Simulation summary

Formula  System  Method  Remark  Result
amorphous InGaZnO4 generated with a cooling rate of 270 K/ps  Zn atom (bonded to 4 O; 2.48 Å from the defect) at interstitial H (charge +1; as a hydroxyl; nearest metals Zn at 2.4 Å, Zn at 2.5 Å, Ga at 2.6 Å, In at 2.8 Å and Zn at 2.8 Å)  HSE06 on r2SCAN geometries  such values missed their lab check; a learned potential made the glass; includes a lasting rearrangement of the glass; the sign means little, as η is near 1  C_Q (e²qQ/h) of ⁶⁷Zn -15.3 MHz
an N vacancy near the interface of SiO2 on Si3N4  3.1 Å into the amorphous Si3N4 from interface 1, at a site bonded to 3 Si  HSE06  one site in one model; a nearby site is lower; a lower state of another sort isn't counted; this method missed its lab check  effective Hubbard correlation energy U of the defect at charge -1 1.40 eV
bare W(110) versus β-Si3N4(0001) with 6.0 OH and 6.0 NH per nm²  initial uptake of tetrakis(dimethylamido)hafnium after the inhibitor (dimethylamino)trimethylsilane (100 Pa; a full layer wherever it stays), precursor at 10 Pa  transition-state theory on r2SCAN+rVV10 (no better than guessing on published processes)  this method missed its lab check on sticking probabilities; first steps on ideal surfaces, not a film's selectivity; the slab has a lower form; this approach missed its lab check on selectivity; uptake on W(110) may be too high; uptake on hydroxylated Si3N4 is rough  decimal log of the ratio of uptake rates on W(110) and on OH-terminated Si3N4 at 150 °C 3.0; decimal log of the ratio of uptake rates on W(110) and on OH-terminated Si3N4 at 250 °C 1.7; decimal log of the ratio of uptake rates on W(110) and on OH-terminated Si3N4 at 350 °C 0.8
an adlayer of CH on Mo/N-terminated β-Mo2N(001)  1.08 nm² cell  r2SCAN+rVV10//rev-vdW-DF2  not checked against measurements; the surface itself rearranges; lies above a mixture of thinner and denser layers in rev-vdW-DF2  E_f per adsorbate at 9.3 nm⁻² (average, referenced to CH4(g) and H2(g)) 1.41 eV